Simulation summary

We ran DFT (PBE) on Al2PAs [C2] and found that its mean distance from the Al site to its 4 nearest neighbours is 2.432 Å.

When HgTe (F-43m) is measured, the longitudinal speed of sound is 2.76 km/s (298 K) and the Debye temperature is 142.8 K (from elastic constants, limit T to 0 K). We ran CHGNet 0.3.0 (machine-learned potential) on coloradoite (HgTe) and found that its longitudinal speed of sound in a polycrystal is 1.866 km/s, its transverse speed of sound in a polycrystal is 0.242 km/s and its elastic Debye temperature is 24.80 K.

When Al4AgMn [I4/mmm] is calculated with SevenNet-0 (machine-learned potential), the lowest optical phonon at the zone centre (negative if imaginary) is -86.62 cm⁻¹.

When K4GaTaCl12 [R-3m] is calculated with DFT (PBEsol) (remark: doubtful), the mean electron mass is 1.63 m_e.

We ran Stillinger-Weber (force field) on Zn3SSeTe [P3m1] ((0001) biaxial strain, ε = +0.75%) and found that its volume is 24.1 Å³/atom.

We ran DFT (PBEsol) on ScTaN2 [P63/mmc] (+4.5% shear strain between [0001] and [1-100]) and found that its density of states within about 0.2 eV of the Fermi level is 0.019 states/eV per atom, its energy relative to the unstrained cell is 13.76 meV/atom and its shear stress is 9.248 GPa.

We ran MS2 on Sc2LaS4I [P4/mmm] and found that its theoretical smallest direct gap is 0.988 eV.

Measurements on HfO2 (monoclinic, P21/c) find a band gap of 5.7 eV. When cubic HfO2 [Fm-3m] is calculated with HSE06 hybrid DFT, the theoretical band gap is 5.42 eV.

When NaTaSO2 [P4/mmm] (+2% biaxial strain in the (110) plane) is calculated with DFT-LDA, the energy relative to the unstrained cell is 9.368 meV/atom and the mean in-plane stress, positive in tension is 5.062 GPa.

When MnHI [P6_3/mmc] is calculated with BLYP (remark: doubtful: it includes the strain energy of another functional's geometry), the energy of formation is -0.05 eV/atom.

We ran CHGNet 0.3.0 (machine-learned potential) on Ruddlesden-Popper ZrBa2O4 [I4/mmm] and found that its bulk modulus is 100 GPa.

We ran DFT (PBE) on Hf2PbSnO6 [Amm2] and found that its density is 8.801 g/cm³, its mean distance to the nearest neighbour is 2.090 Å, its lattice constant a is 8.260 Å, its lattice constant b is 5.889 Å, its lattice constant c is 6.042 Å and its mean distance from the Pb site to its 5 nearest neighbours is 2.613 Å.